DFT results

Compound & Case & Functional & Remark & Result \\
\hline
reaction Cu(cod)* → Cu(cyclo[CH2CH2CHCHCH2CHCHCH])* + H* on Cu(111) & cod: 1,5-cyclooctadiene & RPBE//rev-vdW-DF2 & this method puts whole depositions too far uphill & reaction energy at infinite separation of the adsorbed species 1.00 eV \\
elementary step B2* → 2B* on the Rh(111) surface & - & optB88-vdW//rev-vdW-DF2 & not checked against measurements & reaction energy at infinite separation of the adsorbed species -0.09 eV \\
the reaction Zn(C2H5)2F* + RuF4* → Ru(C2H5)F4* + Zn(C2H5)F* on Ru(0001) & - & RPBE//rev-vdW-DF2 & this method puts whole depositions too far uphill & reaction energy at infinite separation of the adsorbed species -0.91 eV \\
reaction TaH2(Cp)* → TaH(Cp)* + H* on N-terminated ε-TaN(10-11) & - & RPBE//rev-vdW-DF2 & this method puts whole depositions too far uphill & reaction energy at infinite separation of the adsorbed species 0.01 eV \\
elementary step Ir(acac)(CO)2* → Ir(CO)2* + acac* over Ir(211) & acac: acetylacetonate & optB88-vdW//rev-vdW-DF2 & this method puts whole depositions too far uphill & reaction energy at infinite separation of the adsorbed species -0.63 eV \\
*CNH2 → *NH2 + *C on RhSi(011) (MnP type, Si-terminated, cell axes b < a < c) & - & rev-vdW-DF2 & not checked against measurements & reaction energy at infinite separation of the adsorbed species 0.05 eV \\
β-Si3N4(0001) with mixed NH2 (6.0 per nm²) and NH (6.0 per nm²) termination & reaction N-H* + N-Hf(NH2)3* → (N)2Hf(NH2)2* + NH3 (condensation; following N-H* + HfCl4 → N-HfCl3* + HCl and then N-HfCl3* + NH3 → N-HfCl2(NH2)* + HCl and then N-HfCl2(NH2)* + NH3 → N-HfCl(NH2)2* + HCl and then N-HfCl(NH2)2* + NH3 → N-Hf(NH2)3* + HCl; the grafted Hf is bonded to one N and two NH2 of the surface), surface cell area 1.50 nm² & ωB97M-V//r2SCAN+rVV10 & not checked against measurements & ΔE to the non-interacting products (reaction energy) -0.04 eV; reaction energy to the separated products at the best site found -0.11 eV; pre-desorption reaction energy (to adsorbed products) -0.41 eV; ΔE_des of the gaseous product 0.37 eV \\
monoclinic ZrO2(-111), hydroxylated (4.5 bridging OH per nm²) & reaction O-H* + MoO2Cl2 → O-MoO2Cl* + HCl at a full inhibitor layer of butanal (bound by butanal + H* → C4H9O*; 3.0 per nm²), 1.33 nm² surface unit cell & rev-vdW-DF2//r2SCAN+rVV10 & not checked against measurements; other bonds change too & reaction energy including product desorption, relative to the separated reactants -0.66 eV \\
(3 NH2 + 1 NH3) per 4 top Al atoms on AlN(0001) & reaction N-H* + RuO4 → N-RuO3(OH)*, 1.00 nm² surface unit cell & HSE06-D3(BJ)//r2SCAN+rVV10 & not checked against measurements; its electronic state is in doubt; the polar slab has an unscreened field & ΔE, separated reactants → adsorbed products 1.05 eV \\
amorphous SiO2 with 4.1 OH/nm² & reaction O-H* + EtI → O-C2H5* + HI (EtI = iodoethane), 1.45 nm² surface unit cell & HSE06-D3(BJ)//r2SCAN+rVV10 & not checked against measurements; one patch of a glass that a learned potential made; the slab has a lower form & ΔE, separated reactants → adsorbed products -0.27 eV; reaction energy including product desorption, relative to the separated reactants 0.33 eV; gaseous product desorption energy 0.61 eV \\
SiCl2N(CH3)2* dissociation into N(CH3)2* and SiCl2* on the Ni/Si-terminated NiSi(111) surface & - & RPBE//rev-vdW-DF2 & not checked against measurements & reaction energy at infinite separation of the adsorbed species -0.22 eV \\
surface decomposition of CH3NH2* to CH3NH* + H* on the Si termination of NbSi2(10-12) & - & optB88-vdW//rev-vdW-DF2 & not checked against measurements; the surface itself rearranges & reaction energy at infinite separation of the adsorbed species -0.84 eV \\